Computed values

crystal & space group & system & method & result \\
\hline
NaLiAs2Se4 & Cm & uniaxial strain ∥ [010]: +2%, transverse dimensions constant & DFT (PBEsol) & mean nearest-neighbor separation 2.474 Å; shortest As–neighbor distance in the first coordination shell 2.329 Å; longest As bond length in the first coordination shell 2.850 Å \\
BaSrTi2O6 & Cm & (010)-plane biaxial strain: +1.6%, cell clamped out of plane & DFT (PBEsol) & mean nearest-neighbor separation 2.045 Å; shortest Ba–neighbor distance in the first coordination shell 2.788 Å; longest Ba bond length in the first coordination shell 2.963 Å \\
Cu5NiSn2 & Pm & uniaxial strain ∥ [001]: +1.6%, transverse dimensions constant & DFT (PBEsol) & mean nearest-neighbor separation 2.587 Å; shortest Cu–neighbor distance in the first coordination shell 2.555 Å; longest Cu bond length in the first coordination shell 2.899 Å \\
MnPd3 & Pm-3m & using the MnNi3 cell parameters & DFT (PBE) & mean nearest-neighbor separation 2.521 Å; average distance from the Pd site to its 12 nearest neighbors 2.521 Å \\
Mo4S6SeTe & Pm & +1.5% shear strain between [010] and [001] & PBE+D3(BJ) & mean nearest-neighbor separation 2.437 Å; shortest Se–neighbor distance in the first coordination shell 2.521 Å; longest Se bond length in the first coordination shell 2.524 Å \\
Mg2Hg2S3Se & R3m & using the Cd2Hg2S3Se cell parameters & DFT (PBE) & mean nearest-neighbor separation 2.565 Å; average distance from the Mg site to its 4 nearest neighbors 2.574 Å \\
Ba2SrTi3O9 & P-3m1 & uniaxial strain ∥ [11-20]: -3%, transverse dimensions constant & DFT (PBE) & mean nearest-neighbor separation 2.132 Å; shortest O–neighbor distance in the first coordination shell 1.966 Å; longest O bond length in the first coordination shell 2.010 Å \\
CoPb3S4 & Cmmm & using the SnPb3S4 cell parameters & DFT (PBEsol) & mean nearest-neighbor separation 2.726 Å; average distance from the Co site to its 6 nearest neighbors 2.684 Å \\
Sr2AgO6I & Fm-3m & using the Ba2AgO6I cell parameters & DFT (PBEsol) & mean nearest-neighbor separation 2.169 Å; average distance from the Sr site to its 12 nearest neighbors 2.982 Å \\
GaAlBi2 & P-4m2 & using the GaAlSb2 cell parameters & DFT (PBEsol) & mean nearest-neighbor separation 2.658 Å; average distance from the Bi site to its 4 nearest neighbors 2.660 Å \\
Al3SbAs2O12 & C2 & using the Al3As2PO12 cell parameters & DFT (PBE) & mean nearest-neighbor separation 1.735 Å; average distance from the Sb site to its 4 nearest neighbors 1.887 Å \\
Sr2RuO2S2 & I4/mmm & (110)-plane biaxial strain: +1.5%, cell clamped out of plane & DFT (PBEsol) & mean nearest-neighbor separation 2.354 Å; shortest Ru–neighbor distance in the first coordination shell 2.030 Å; longest Ru bond length in the first coordination shell 2.030 Å \\
Ta2NbN3 & Cm & (001)-plane biaxial strain: +2%, cell clamped out of plane & DFT (PBEsol) & mean nearest-neighbor separation 2.219 Å; shortest Ta–neighbor distance in the first coordination shell 2.208 Å; longest Ta bond length in the first coordination shell 2.264 Å \\
LiAlCl4 & - & sheet & DFT (PBE) & mean nearest-neighbor separation 2.354 Å; thickness between the outermost atoms 2.740 Å; lattice constant a 3.519 Å; cell parameter along the b axis 6.256 Å; average distance from the Al site to its 6 nearest neighbors 2.363 Å \\
Mn2Co3Pd3 & P-4m2 & using the Mn2Co3Ni3 cell parameters & DFT (PBE) & mean nearest-neighbor separation 2.444 Å; average distance from the Pd site to its 12 nearest neighbors 2.519 Å \\
LiSrTiH6 & F-43m & uniaxial strain ∥ [111]: -3%, transverse dimensions constant & DFT (PBEsol) & mean nearest-neighbor separation 1.928 Å; shortest Li–neighbor distance in the first coordination shell 1.878 Å; longest Li bond length in the first coordination shell 1.943 Å \\
MgCdHf2O6 & R3 & +2.25% shear strain between [0001] and [11-20] & DFT (PBEsol) & mean nearest-neighbor separation 2.050 Å; shortest Hf–neighbor distance in the first coordination shell 2.025 Å; longest Hf bond length in the first coordination shell 2.153 Å \\
Fe5Co3Ni2 & Cmmm & (001)-plane biaxial strain: +2%, cell clamped out of plane & DFT (PBEsol) & mean nearest-neighbor separation 2.480 Å; shortest Co–neighbor distance in the first coordination shell 2.474 Å; longest Co bond length in the first coordination shell 2.612 Å \\
BaSe & Fm-3m & using the PbSe cell parameters & DFT (r2SCAN) & mean nearest-neighbor separation 3.089 Å; average distance from the Ba site to its 6 nearest neighbors 3.089 Å \\
Cd6S5Se & P3m1 & (10-10)-plane biaxial strain: +1.6%, cell clamped out of plane & DFT (PBEsol) & mean nearest-neighbor separation 2.554 Å; shortest S–neighbor distance in the first coordination shell 2.546 Å; longest S bond length in the first coordination shell 2.554 Å \\
YGaN2 & P-4m2 & +1.5% uniaxial strain along [001], other dimensions held & DFT (PBE) & mean nearest-neighbor separation 2.102 Å; shortest Ga–neighbor distance in the first coordination shell 2.055 Å; longest Ga bond length in the first coordination shell 2.055 Å \\
Co3Ni3Cd2C2 & P4mm & (110)-plane biaxial strain: +1.5%, cell clamped out of plane & DFT (PBE) & mean nearest-neighbor separation 2.090 Å; shortest Ni–neighbor distance in the first coordination shell 1.938 Å; longest Ni bond length in the first coordination shell 1.979 Å \\
Hf3CrC2N2 & P4mm & +1% biaxial strain in the (001) plane, other dimensions held & DFT (PBE) & mean nearest-neighbor separation 2.174 Å; shortest C–neighbor distance in the first coordination shell 2.098 Å; longest C bond length in the first coordination shell 2.405 Å \\
NbWTe3S & - & nanosheet, using the NbWSe3S cell parameters & DFT (PBEsol) & mean nearest-neighbor separation 2.573 Å; thickness between the outermost atoms 3.975 Å; average distance from the Te site to its 3 nearest neighbors 2.755 Å \\